Simulation summary

## In2SbAs (P4/mmm), 1 + 1 superlattice
HSE results
density of states within about 0.4 eV of the Fermi energy: 0.468 states/eV per atom

## YInN (P3m1), 2 + 2 superlattice
WC results
density of states within about 0.4 eV of the Fermi energy: 0.410 states/eV per atom

## Hf2Ru (P4/mmm)
r²SCAN results
density of states within about 0.4 eV of the Fermi energy: 0.673 states/eV per atom

## LaRh2Si2O (I4/mmm)
TM results
density of states within about 0.4 eV of the Fermi energy: 0.405 states/eV per atom

## MoWSiGe3 (Amm2), 1 + 1 superlattice
r²SCAN results
density of states within about 0.4 eV of the Fermi energy: 0.181 states/eV per atom
Hill shear modulus: 165.3 GPa
Hill-averaged Young's modulus: 385.9 GPa
Poisson's ratio from the Hill-averaged bulk and shear moduli: 0.167
aggregate compressional wave velocity V_P: 6.447 km/s
aggregate shear-wave velocity V_S: 4.077 km/s

## Mg4CoCu3 (P4/mmm)
PBEsol+SOC results
density of states within about 0.4 eV of the Fermi energy: 0.485 states/eV per atom
largest on-site spin moment: 0.913 μ_B
largest magnitude of the atomic orbital moment μ_L: 0.087 μ_B

## NbRuCoAl (F-43m)
LDA results
density of states within about 0.4 eV of the Fermi energy: 0.848 states/eV per atom
near-E_F spin polarization: 13.06 %
largest on-site spin moment: 0.378 μ_B

## CrB-type YGe
N12 results
density of states within about 0.4 eV of the Fermi energy: 0.494 states/eV per atom

## Zr8NiPtAlGa (P4), 2 + 2 superlattice
GGA-PBEsol results
density of states within about 0.4 eV of the Fermi energy: 1.244 states/eV per atom

## Sb (I4_1/amd)
OFR2 results
density of states within about 0.4 eV of the Fermi energy: 0.560 states/eV per atom

## Co2V2Se3S3 (Pm), 1 + 1 superlattice
optPBE-vdW results
density of states within about 0.4 eV of the Fermi energy: 0.663 states/eV per atom

## Zr6CdIn (F4_132), 2 + 2 superlattice
revTPSS results
remark: doubtful: the average over energy may be far from the value at the Fermi level itself, and can even change the other way
density of states within about 0.4 eV of the Fermi energy: 1.009 states/eV per atom

## Hf2Ga (I4/mcm)
rMS-RPBEl results
density of states within about 0.4 eV of the Fermi energy: 1.009 states/eV per atom

## Ti2Pt (I4/mmm)
r²SCAN results
density of states within about 0.4 eV of the Fermi energy: 0.642 states/eV per atom

## LaYIr2AlGa2 (Cm), 1 + 1 superlattice
HSE12s results
density of states within about 0.4 eV of the Fermi energy: 0.422 states/eV per atom

## FeNiGe2 (P6/mmm), 1 + 1 superlattice
GGA-PBEsol results
density of states within about 0.4 eV of the Fermi energy: 0.759 states/eV per atom
near-E_F spin polarization: -29.18 %
largest on-site spin moment: 1.306 μ_B

## ZrTiSe4 (C2/m)
LDA results
density of states within about 0.4 eV of the Fermi energy: 0.285 states/eV per atom

## FeCo3Al2 (P4/mmm)
LDA results
density of states within about 0.4 eV of the Fermi energy: 0.595 states/eV per atom
near-E_F spin polarization: -21.30 %
largest on-site spin moment: 2.777 μ_B

## TaTiW2 (Pmmm), 3 + 3 superlattice
GGA-PBEsol results
density of states within about 0.4 eV of the Fermi energy: 1.127 states/eV per atom

## Ba2AgAuIn (Pmmm), 1 + 1 superlattice
r²SCAN results
density of states within about 0.4 eV of the Fermi energy: 0.578 states/eV per atom

## YCoFeSi2 (I-4m2)
LAK results
density of states within about 0.4 eV of the Fermi energy: 0.490 states/eV per atom

## Ti2HfTaC2N2 (Cm), 1 + 1 superlattice
LDA results
density of states within about 0.4 eV of the Fermi energy: 0.357 states/eV per atom

## NbMo2 (P-3m1)
rev-vdW-DF2 results
density of states within about 0.4 eV of the Fermi energy: 0.554 states/eV per atom

## Au4CuIn (Cmmm)
r²SCAN results
density of states within about 0.4 eV of the Fermi energy: 0.278 states/eV per atom

## CoPdPt6Si2Ge2 (P1), 2 + 2 superlattice
r²SCAN results
density of states within about 0.4 eV of the Fermi energy: 0.311 states/eV per atom

## Cu5Au5Sn2 (P2_1), 2 + 2 superlattice
LDA results
density of states within about 0.4 eV of the Fermi energy: 0.287 states/eV per atom

## PdPtB (P2/m), 2 + 2 superlattice
GGA-PBEsol results
density of states within about 0.4 eV of the Fermi energy: 0.274 states/eV per atom
Hill shear modulus: 49.00 GPa
Hill-averaged Young's modulus: 136.9 GPa
Poisson's ratio from the Hill-averaged bulk and shear moduli: 0.397
aggregate compressional wave velocity V_P: 4.578 km/s
aggregate shear-wave velocity V_S: 1.895 km/s

## HfInN2 (P4/mmm), 1 + 1 superlattice
AM05 results
density of states within about 0.4 eV of the Fermi energy: 0.275 states/eV per atom

## AuAlSn (P4_2/mmc), 1 + 1 superlattice
r²SCAN results
density of states within about 0.4 eV of the Fermi energy: 0.255 states/eV per atom
Hill shear modulus: 18.25 GPa
Hill-averaged Young's modulus: 51.14 GPa
Poisson's ratio from the Hill-averaged bulk and shear moduli: 0.401
aggregate compressional wave velocity V_P: 3.549 km/s
aggregate shear-wave velocity V_S: 1.443 km/s

## La2Pd4Sb2AsP (P2_1/m), 2 + 2 superlattice
OFR2 results
density of states within about 0.4 eV of the Fermi energy: 0.392 states/eV per atom

## BaLaLuO2 (P4/mmm), 1 + 1 superlattice
BLYP results
density of states within about 0.4 eV of the Fermi energy: 0.726 states/eV per atom

## TiSnSe4 (C2/m)
r²SCAN+D3(BJ) results
density of states within about 0.4 eV of the Fermi energy: 0.302 states/eV per atom